Simulation summary

The carbon–vacancy complex (C_{O}–V_{O}) in monoclinic hafnia in No. 14 (charge 0, on the O site with 3 Hf at 2.04 to 2.14 Å and the O site with 4 Hf at 2.14 to 2.25 Å) was studied in DFT-r2SCAN, where its Bader charge of Hf (one atom 3.3 Å from the defect's centre) equals 2.58 e, its Bader charge of O (one atom 3.3 Å from the defect's centre) equals -1.34 e, its Bader charge of O (one atom 3.4 Å from the defect's centre) equals -1.31 e, its Bader charge of O (one atom 4.0 Å from the defect's centre) equals -1.35 e, its Bader charge of O (one atom 4.7 Å from the defect's centre) equals -1.30 e and its Bader charge of O (one atom 5.0 Å from the defect's centre) equals -1.32 e.